First-principles data

With rVV10, we obtain for Nb3TiS4Se4 (space group P3m1, #156) a calculated bandgap of 0.00 eV.
With rVV10, we obtain for RuCaAs (space group P4/nmm, #129) a density of electronic states g(E) within roughly 0.2 eV on either side of the Fermi level of 0.793 states/eV per atom, a GH of 40.27 GPa, an E_Hill of 101.2 GPa, an elastic stiffness constant C11 of 146.4 GPa, an elastic stiffness constant C12 of 50.00 GPa and an elastic stiffness constant C13 of 49.16 GPa.
With DFT-HSE06, we obtain for AlZr3O (space group Cmcm, #63) (+1% biaxial strain in the (001) plane) a calculated bandgap of 0.00 eV.
Calculations on Cu2SrS2 (space group I4/mmm, #139) with PET-OMAD-S (machine-learned potential) yield a minimum optical phonon frequency ω_min at the Γ point (imaginary modes negative) of 90.83 cm⁻¹.